SrCd₂P₂ (P-3m1) by r2SCAN meta-GGA → rigidity modulus 37 GPa, tensile modulus 92 GPa
Y₂SiS (I4₁/amd) by r2SCAN+rVV10 → density ρ 4.29 g/cc, energy relative to the most stable decomposition products 22 meV/atom, cohesive energy per atom 5.79 eV atom⁻¹, electronic DOS g(EF) 0.16 per eV per atom
CaRh₆Si₃As (P-6m2) by the RPA on formation and cohesion (on r2SCAN's orbitals) (remark: from grey As) → ΔEf^RPA -0.77 eV atom⁻¹
SrCl₂F₈ (I422) by derived from diffusion Monte Carlo on cohesion (with LDA's fixed nodes) and from the RPA on formation and cohesion (on r2SCAN's orbitals) → RPA underestimation of the cohesive energy 0.05 eV atom⁻¹